Simulation summary

## TiMnFePt (space group F-43m, No. 216), biaxial ε_∥ = +2.25%, (001) plane
r²SCAN results
remark: doubtful
magnetic moment per atom: 1.28 μB/atom

## TiNbNi2Cu2 (space group P-3m1)
PET-OMat-S (machine-learned potential) results
atomic volume: 13.1 Å3/atom

## NaAc2FeO6 (space group Fm-3m, No. 225)
r²SCAN results
remark: not the ground state
atomic volume: 12.5 Å3/atom

## TaNi (space group Pm-3m)
LDA results
remark: without LO-TO splitting
maximum zone-center phonon frequency (no LO-TO splitting): 137 cm^-1

## KRb3Li4Te4 (space group I4mm, No. 107), -1.5% equibiaxial strain in (001), other strain components zero
HSE results
⟨d_NN⟩: 3.094 Å
minimum distance from Rb to its nearest neighbors: 3.613 Å
d_max from Rb to its first coordination shell: 3.745 Å

## Ag10Te4SeS (space group C2), at 4.5 GPa
SOGGA11 results
density of states within about 0.4 eV of the Fermi energy: 0.352 states/eV per atom

## HfTi2Si3 (space group P-1, No. 2)
LDA results
remark: doubtful: it includes the strain energy of another functional's geometry
relative energy E_rel (reference: C2 ordering): -2.394 meV atom⁻¹

## NaBaLaBr6 (space group P3, No. 143)
GGA-PBEsol results
remark: doubtful
hole effective mass (harmonic mean over directions): 0.815 mₑ

## CuIF6 (space group R-3, No. 148)
r²SCAN results
computed band-gap energy: 0.53 eV

## BaIrGa2 (space group R-3m)
LDA results
remark: doubtful: it includes the strain energy of another functional's geometry
relative total energy (Cmcm phase taken as zero): 35.43 meV atom⁻¹

## NiAs-type BaO (space group P6_3/mmc, No. 194), biaxial ε_∥ = -3%, (10-10) plane
GGA-PBEsol results
strain energy: 16.22 meV atom⁻¹
average in-plane stress (tensile positive): -4.269 GPa

## Co4Fe3Pd (space group P-6m2, No. 187)
PBEsol+SOC results
density of states within about 0.2 eV of the Fermi energy: 1.196 states/eV per atom
largest local magnetic moment (spin contribution): 2.476 μB
magnitude of the largest atomic orbital magnetic moment: 0.081 μB